DFT results

polar-face SiO2/4H-SiC interface model 2, mean line of the regular C atoms inside the 4H-SiC in a stack | HSE06 ΔSCF (remark: one small model of the interface) | core-level C 1s binding energy (from the valence band maximum of 4H-SiC, calibrated to one measured line): 281.50 eV
hydroxylated α-cristobalite SiO2(101) (single silanols, 4.9 OH/nm²), C atom (in C6H20HfLaN3O2; bonded to 3 H and N; one of 5 alike) of the adsorbed product of the step La-O-H* + Hf(NMe2)4 → La-O-Hf(NMe2)3* + HNMe2 (earlier: LaCp3 binds at O-H and loses Cp as CpH, then H2O replaces the grafted group's Cp with OH, releasing CpH (twice)), coverage 0.61 per nm² | r2SCAN ΔSCF on r2SCAN+rVV10 geometries (remark: its lab check passed, but had no case like this; the product may have lower forms) | core-level C 1s binding energy (from the vacuum level of the adsorbate-free surface, calibrated to one measured line): 291.11 eV
Ru(0001)-(2×2) with 0.25 ML of O in hcp sites, C atom (bonded to 3 H and Ga; C-Ga 2.03 Å) of intact adsorbed GaMe3, coverage 0.99 per nm² | PBEsol ΔSCF on r2SCAN+rVV10 geometries (remark: its lab check passed, but had no case like this; at best metastable, as a reacted form is lower) | core-level C 1s binding energy (from the Fermi level, calibrated to one measured line): 282.85 eV
pristine tungsten (110) substrate, C atom (in CO; bonded to O, and to 4 W of the surface) of reacted CO2 (split into CO (on W) and O (on W)), coverage 0.88 per nm² | RPBE ΔSCF on r2SCAN+rVV10 geometries (remark: its lab check passed, but had no case like this; other products may be lower) | core-level C 1s binding energy (from the Fermi level, calibrated to one measured line): 284.70 eV
amorphous Al2O3 with 7.2 OH per nm², C atom (bonded to H, C and N; one of 2 alike) of intact adsorbed 1,3-dimethylimidazol-2-ylidene, coverage 0.90 per nm² | PBEsol ΔSCF on r2SCAN+rVV10 geometries (remark: one small patch, and a learned potential made the glass; the surface is metastable, as it has a lower form) | core-level C 1s binding energy (from the vacuum level of the adsorbate-free surface, calibrated to one measured line): 291.64 eV
gaseous N-methylmethanimine (MeNCH2), C atom (bonded to 3 H and N), isolated molecule | RPBE ΔSCF on r2SCAN+rVV10 geometries | core-level C 1s binding energy (from the vacuum level, calibrated to one measured line): 291.55 eV | core-level C 1s binding-energy shift (relative to C bonded to 4 H in gaseous CH4): 0.71 eV
pristine molybdenum (110) substrate, C atom (bonded to 3 H and Si; one of 3 alike) of intact adsorbed SiMe3(OEt), coverage 0.89 per nm² | RPBE ΔSCF on r2SCAN+rVV10 geometries (remark: its lab check passed, but had no case like this; the hole is probably overscreened in this small cell; a charge-transfer final state, so the main line may lie higher) | core-level C 1s binding energy (from the Fermi level, calibrated to one measured line): 285.36 eV
OH-terminated amorphous InGaZnO4 (6.9 OH nm⁻²), C atom (in C10H31N5Ta; bonded to 3 H and N; one of 10 alike) of reacted Ta(NMe2)5 (turned into C10H31N5Ta (with H from the slab, on Ga and O)), coverage 0.86 per nm² | r2SCAN ΔSCF on r2SCAN+rVV10 geometries (remark: its lab check passed, but had no case like this; one small patch, and a learned potential made the glass; the surface is metastable, as it has a lower form; other products may be lower) | core-level C 1s binding energy (from the vacuum level of the adsorbate-free surface, calibrated to one measured line): 290.63 eV
hydroxylated monoclinic HfO2(-111), with 2.3 terminal OH and 2.3 bridging OH per nm², C atom (bonded to 2 H, O and C) of intact adsorbed EtOH, coverage 0.76 per nm² | r2SCAN ΔSCF on r2SCAN+rVV10 geometries (remark: its lab check passed, but had no case like this) | core-level C 1s binding energy (from the vacuum level of the adsorbate-free surface, calibrated to one measured line): 291.52 eV
(2×2)-O_fcc/Ir(111) at θ_O = 0.25, C atom (bonded to 3 F and C; one of 2 alike) of intact adsorbed hexafluoroacetylacetone (enol), coverage 0.98 per nm² | PBEsol ΔSCF on r2SCAN+rVV10 geometries (remark: its lab check passed, but had no case like this; a bond of the surface opens) | core-level C 1s binding energy (from the Fermi level, calibrated to one measured line): 291.34 eV
H-covered Si(100)-p(2×1) with all dimers doubly occupied (one H per dimer Si), C atom (in C5H5Co; bonded to H, 2 C and Co; one of 5 alike) of the adsorbed product of the step Si-H* + CoCp2 → Si-Co(C5H5)* + CpH, coverage 0.85 per nm² | HSE06 ΔSCF on r2SCAN+rVV10 geometries (remark: its lab check passed, but had no case like this; the product may have lower forms; less sure, as electrons probably drifted into a level that the hole pulls down) | core-level C 1s binding energy (from the vacuum level of the adsorbate-free surface, calibrated to one measured line): 289.37 eV
bare RuAl (110) substrate, C atom (bonded to H and 2 C, and to Ru of the surface) of intact adsorbed hexafluoroacetylacetone (enol), coverage 1.00 per nm² | r2SCAN ΔSCF on r2SCAN+rVV10 geometries (remark: its lab check passed, but had no case like this) | core-level C 1s binding energy (from the Fermi level, calibrated to one measured line): 284.22 eV
bare TiN (100) substrate, C atom (bonded to 3 H and C; one of 3 alike) of intact adsorbed GaEt3, coverage 0.86 per nm² | RPBE ΔSCF on r2SCAN+rVV10 geometries (remark: its lab check passed, but had no case like this; the hole is probably overscreened in this small cell) | core-level C 1s binding energy (from the Fermi level, calibrated to one measured line): 285.68 eV
bare NiSi (010) substrate (Pnma axes, b < a, c), C atom (bonded to H and 2 C; one of 2 alike) of intact adsorbed Pt(MeCp)Me3, coverage 0.89 per nm² | PBEsol ΔSCF on r2SCAN+rVV10 geometries (remark: its lab check passed, but had no case like this; the thin slab distorts; the surface is metastable, as it has a lower form; partly dissociated, with a bond stretched by over 18%; at best metastable, as a reacted form is lower) | core-level C 1s binding energy (from the Fermi level, calibrated to one measured line): 284.00 eV
NH2/NH-terminated β-Si3N4(0001) with 6.0 NH2 nm⁻² and 6.0 NH nm⁻², C atom (in C4H11NSi; bonded to 3 H and C; one of 2 alike) of the adsorbed product of the step N-SiH2(NEt2)* + H → N-SiH2(NEtCHMe)* + H2 (earlier: SiH2(NEt2)2 binds at N-H and loses NEt2 as HNEt2), coverage 0.67 per nm² | r2SCAN ΔSCF on r2SCAN+rVV10 geometries (remark: its lab check passed, but had no case like this; the product may have lower forms) | core-level C 1s binding energy (from the vacuum level of the adsorbate-free surface, calibrated to one measured line): 289.34 eV